DFT results

| crystal | symmetry | case | method | remark | result |
|---|---|---|---|---|---|
| Ir2Be | P-3m1 | - | r2SCAN+rVV10 | - | bulk modulus 294 GPa |
| LaO4Ta(010) | C2/c | against: GaN | HSE06, as a correction to r2SCAN | - | HSE06 depth of the valence band maximum below the vacuum level 7.89 eV; EA (HSE06) 2.21 eV |
| S3SeSi8Zr12 | Pmmn | - | DFT (r2SCAN) | - | calculated electronic band gap 0.00 eV |
| As2Cs4S2Zn3 | Pccm | - | HSE06+D3 | - | calculated electronic band gap 0.20 eV |
| AuC2Ta4 | P63/mmc | - | DFT (PBEsol) | - | shear modulus G 110 GPa; modulus of elasticity 289 GPa |
| PtSc2(001) | Pnma | - | DFT (r2SCAN) | - | specific surface energy 1.36 J/m^2 |
| HfO8Ta2Zn | P-421m | - | hybrid DFT (HSE06) | without LO-TO splitting | highest Γ-point phonon frequency 902 cm⁻¹ |
| LaB2C | R-3m | (01-15) surface | DFT (PBEsol) | - | specific surface energy 1.54 J/m^2 |
| pyrochlore Mn2O7Sc2(331) | - | - | DFT (r2SCAN) | may be polar | specific surface energy 1.62 J/m^2 |
| F2Sr | Pnma | - | hybrid DFT (HSE06) | - | calculated electronic band gap 9.42 eV |
| Be3Ga7Ir8Pt2(001) | P4mm | - | DFT (r2SCAN) | - | specific surface energy 1.67 J/m^2 |
| Ge3N16Si9 | P-6 | - | DFT (r2SCAN) | - | cell volume per atom 10.8 Å^3/atom |
| InNb4Te4Se4 | R3m | - | hybrid DFT (HSE06) | - | calculated electronic band gap 0.96 eV |
| Ba2Cu4GaNiSr2 | P21/m | - | DFT (r2SCAN) | - | net magnetic moment μ 0.00 Bohr magnetons per atom |
| BiIn(110) | F-43m | - | DFT (r2SCAN) | on (110), C next to In, O to Bi and In | ΔE‡_diss from CO2(g) (r²SCAN) 1.81 eV; dissociation barrier of adsorbed CO2 (r2SCAN) 1.95 eV; DFT-r2SCAN transition-state energy for bond cleavage in CO2 1.81 eV; dissociative chemisorption energy of CO2 with fragments on neighbouring sites at the r²SCAN level 1.61 eV |
| Au4AlS4 | I-42m | - | DFT (r2SCAN) | - | ΔHf -0.35 eV/atom |